{"compound": "MgCdSTe", "space_group": "P3m1, #156", "system": "[0001] axis strained uniaxially by +0.5%", "method": "PBEsol+D3(BJ)", "remark": "without LO-TO splitting", "highest zone-center phonon [cm-1]": 360}
{"compound": "γ-MgH2", "space_group": "Pbcn", "system": "started as Pca21", "method": "GGA-PBEsol", "remark": "without LO-TO splitting", "highest zone-center phonon [cm-1]": 1465}
{"compound": "intermetallic TiAgZnAl", "space_group": "F-43m, #216", "method": "SevenNet-l3i5 (machine-learned potential)", "remark": "without LO-TO splitting", "highest zone-center phonon [cm-1]": 209}
{"compound": "hcp metallic silver", "system": "+2% biaxial (11-20) strain at constant perpendicular cell length", "method": "HSE", "remark": "without LO-TO splitting", "highest zone-center phonon [cm-1]": 141}
{"compound": "intermetallic CdSn", "space_group": "Pm-3m, #221", "method": "PET-MAD-S 1.6 (machine-learned potential)", "remark": "without LO-TO splitting", "highest zone-center phonon [cm-1]": 93}
{"compound": "intermetallic WZnAl2", "space_group": "I-4m2, #119", "system": "under 10 GPa pressure", "method": "GGA-PBEsol", "remark": "without LO-TO splitting", "highest zone-center phonon [cm-1]": 395}
{"compound": "Rb2MoOBr5", "space_group": "I4mm, #107", "system": "keeping the Cs2MoOBr5 lattice", "method": "HSE", "remark": "without LO-TO splitting", "highest zone-center phonon [cm-1]": 1023}
{"compound": "L12 Pt3In", "system": "+0.8% equibiaxial strain in (111)", "method": "HISS", "remark": "without LO-TO splitting", "highest zone-center phonon [cm-1]": 189}